First-principles data

[LDA] AuInSn (#12) (remark: doubtful: it includes the strain energy of another functional's geometry): ΔHf = -0.1 eV atom⁻¹